Calculated properties

1. germanium(II) selenide, free-standing 2D crystal, in-plane εxx = εyy = +1.5%: DFT (LDA) lowest optical-branch frequency at the BZ center (negative for an imaginary mode) 22.93 cm-1
2. trigonal AuPdSn2 [P-3m1], ε_[0001] = -1.5%, uniaxial: DFT (PBE) electronic density of states near the Fermi level (within about 0.2 eV) 0.416 states/eV per atom, average Fermi velocity 8.414 10⁵ m/s, strain energy per atom 1.494 meV per atom, tension-positive uniaxial stress -1.586 GPa
3. tetragonal AlMo6Pt [P-4m2], ε_[100] = -1.5%, uniaxial: DFT (PBE) electronic density of states near the Fermi level (within about 0.4 eV) 0.731 states/eV per atom
4. monoclinic Al5CuNi2Ru2 [P2/m], ε_[001] = +2.4%, uniaxial: rev-vdW-DF2 electronic density of states near the Fermi level (within about 0.2 eV) 0.345 states/eV per atom